We ran r2SCAN on MgZnO2 in P3m1 (calculated at 300 K) and found that its phonon thermal conductivity along the a axis is 51 W m⁻¹ K⁻¹, its phonon thermal conductivity along b is 51 W m⁻¹ K⁻¹ and its lattice thermal conductivity along the c axis is 36 W m⁻¹ K⁻¹.
We ran r2SCAN on Cu3(OH)2F4 in P21/c (at 300 K) and found that its lattice contribution to the thermal conductivity is 2.9 W m⁻¹ K⁻¹, its isotopically pure lattice thermal conductivity is 2.9 W m⁻¹ K⁻¹, its lattice thermal conductivity including grain-boundary scattering (100 nm grains) is 2.4 W m⁻¹ K⁻¹, its lattice thermal diffusivity is 1.0 mm²/s, its volumetric heat capacity at constant volume is 2.92 MJ/(m³ K) and its C_v-weighted anharmonic phonon linewidth as % of frequency is 3.1.
When Zn2Te3O8 in C2/c (at 300 K) is calculated with r2SCAN, the phonon thermal conductivity along the a axis is 2.0 W m⁻¹ K⁻¹, the phonon thermal conductivity along b is 1.7 W m⁻¹ K⁻¹ and the lattice thermal conductivity along the c axis is 2.0 W m⁻¹ K⁻¹.
We ran r2SCAN on AgCuGaF6 in C2/c (at 300 K) and found that its lattice contribution to the thermal conductivity is 1.2 W m⁻¹ K⁻¹, its isotopically pure lattice thermal conductivity is 1.2 W m⁻¹ K⁻¹, its lattice thermal conductivity including grain-boundary scattering (100 nm grains) is 1.1 W m⁻¹ K⁻¹, its lattice thermal diffusivity is 0.46 mm²/s, its volumetric heat capacity at constant volume is 2.61 MJ/(m³ K) and its C_v-weighted anharmonic phonon linewidth as % of frequency is 6.1.